Calculated properties

Q: What does LDA give for orthorhombic NbFeP (#62)?
A: The density of states within about 0.4 eV of the Fermi level is 0.504 states/eV per atom.

Q: What does AM05 give for Al at the In position (4-fold site) in orthorhombic ScIn2S4 (#74) (1 of 8 replaced)?
A: The density of states within about 0.4 eV of the Fermi level is 0.327 states/eV per atom.

Q: What does PBEsol give for S at the O position (site 2 of 2) in orthorhombic KSrNb2O6 (#65) (1 of 18 replaced)?
A: The density of states within about 0.4 eV of the Fermi level is 0.178 states/eV per atom.

Q: What does OFR2 give for rutile-type IrO2?
A: The density of states within about 0.4 eV of the Fermi level is 0.487 states/eV per atom.

Task: estimate the optPBE-vdW result for substitutional Li in 2H-Ag (x_Li = 2.78%).
Answer: density of states within about 0.4 eV of the Fermi level 0.277 states/eV per atom

Task: estimate the r2SCAN result for tetragonal Ca3Mg4La (#123).
Answer: density of states within about 0.4 eV of the Fermi level 0.892 states/eV per atom

Task: estimate the HSE06 result for BaNbP2O8 (P-3m1).
Answer: density of states within about 0.4 eV of the Fermi level 0.232 states/eV per atom

Task: estimate the SOGGA11 result for tetragonal Ba2Zn3GaSn4 (#115).
Answer: density of states within about 0.4 eV of the Fermi level 0.309 states/eV per atom

Q: What does PBEsol give for a neutral Y-on-Fe antisite in cubic Y3Fe4Si4 (#217) (periodic cell with 33 atoms)?
A: The density of states within about 0.4 eV of the Fermi level is 0.697 states/eV per atom.

Q: What does HISS give for V substituting for Nb (site 1 of 3) in Ta5Nb3C2N2 (P3m1) (1 in 12)?
A: The density of states within about 0.4 eV of the Fermi level is 0.324 states/eV per atom.

Q: What does r²SCAN+rVV10 give for a neutral Mo vacancy in tetragonal Mo2CoNi (#123) (periodic cell with 32 atoms)?
A: The density of states within about 0.4 eV of the Fermi level is 0.791 states/eV per atom, the spin polarisation near the Fermi level is 7.48 %, the net spin moment of the cell is 7.35 μB and the largest spin moment on one atom is 1.392 μB.

Q: What does TM give for a neutral Zr-on-Pt antisite (next to 6 Al and 3 Zr) in hexagonal ZrPtAl (#190) (periodic cell with 36 atoms) (remark: doubtful: the average over energy may be far from the value at the Fermi level itself, and can even change the other way)?
A: The density of states within about 0.4 eV of the Fermi level is 0.534 states/eV per atom.